r2SCAN gives a (11-21)-oriented surface of Ti3N (space group P6322) (terminated by a half-occupied layer of N over 2 Ti) a work function of 4.01 eV.
r2SCAN predicts that a (10-10)-oriented surface of Co3FeYB (space group P6/mmm) (terminated by FeB over 4 Co) has a work function of 4.75 eV.
r2SCAN+rVV10 gives a (0001)-oriented surface of In3Bi3S8 (space group R-3m) (terminated by a half-occupied layer of In over In and 4 S) a work function of 4.85 eV.
r2SCAN gives a (100)-oriented surface of InY3O (space group Pm-3m) (terminated by YIn over Y2O) a work function of 2.95 eV.
r2SCAN predicts that the (011) surface of ScHf2NiIr2Al3 (space group Amm2) (ending in half a plane of Al over HfNiAl, Al and Ir) has a work function of 4.27 eV.
r2SCAN predicts that the (010) surface of Sc3AsSe2 (space group Immm) (ending in Sc3AsSe2 over Sc3AsSe2) has a work function of 3.11 eV.
r2SCAN gives a (001)-oriented surface of Sn2CoFe (space group P2/m) (terminated by Sn over FeCo) a work function of 4.42 eV.
r2SCAN predicts that a (10-11)-oriented surface of PbTi2C MAX phase (terminated by Pb over Ti and C) has a work function of 3.83 eV.
r2SCAN predicts that a (20-1)-oriented surface of Ta2S3 (space group P21/m) (terminated by S over a half-occupied layer of S, a half-occupied layer of Ta and 2 Ta) has a work function of 4.80 eV.
r2SCAN predicts that a (100)-oriented surface of NbO2 (space group C2/m) (terminated by O over Nb) has a work function of 4.12 eV.
r2SCAN predicts that the (001) surface of La2Ir3Sb4 (space group Pnma) (ending in Sb (out of IrSb) over half a plane of La, Ir (out of IrSb), Sb, La, IrSb2, Ir, Ir, IrSb2, La, Sb, IrSb, 2 La, IrSb and Sb) has a work function of 4.09 eV.
r2SCAN gives a (111)-oriented surface of L21 InAu2Sc (terminated by In over Au) a work function of 4.38 eV.
r2SCAN gives a (101)-oriented surface of InNi2Pr (space group Pmma) (terminated by Ni over In) a work function of 4.20 eV.
r2SCAN predicts that a (20-1)-oriented surface of Cr4As3 (space group Cm) (terminated by a half-occupied layer of Cr over CrAs) has a work function of 4.28 eV.
r2SCAN gives a (10-11)-oriented surface of Al3Hf3C5 (space group P63/mmc) (terminated by Hf (out of HfAlC) over Al (out of AlC), C, Al (out of HfAl2), C, C (out of AlC), Al (out of HfAlC), C, Hf, Hf, HfC (out of HfAlC), Al (out of AlC), C, C, HfAl (out of HfAl2), C, C (out of AlC) and HfAlC) a work function of 3.49 eV.
r2SCAN gives a (110)-oriented surface of Sn2CuBa (space group Cmcm) (terminated by Ba over Sn) a work function of 2.73 eV.
r2SCAN+rVV10 predicts that a (211)-oriented surface of Bi3Pr4 (space group I-43d) (terminated by Pr over Pr and Bi) has a work function of 2.60 eV.
r2SCAN predicts that a (10-10)-oriented surface of Ga3IrSc3Si2 (space group P-62m) (terminated by Sc over Si) has a work function of 3.57 eV.
r2SCAN predicts that a (112)-oriented surface of RhLaP (space group I41md) (terminated by Rh over La) has a work function of 3.27 eV.
r2SCAN predicts that the (010) surface of Zr6GaC4 (space group Cmcm) (ending in 2 Zr over Ga) has a work function of 3.83 eV.
r2SCAN gives a (210)-oriented surface of Rh5NiMg2B2 (space group P4/mbm) (terminated by Mg over 2 Rh (out of NiRh3) and Mg) a work function of 4.29 eV.
r2SCAN gives the (110) surface of PaPt5 (space group F-43m) (ending in 2 Pt over PaPt3) a work function of 4.93 eV.
r2SCAN gives a (110)-oriented surface of InPd2Dy2 (space group P4/mbm) (terminated by a half-occupied layer of Dy over Pd) a work function of 3.53 eV.
r2SCAN gives a (0001)-oriented surface of Bi2AuNi (space group P-3m1) (terminated by Au over Bi) a work function of 4.34 eV.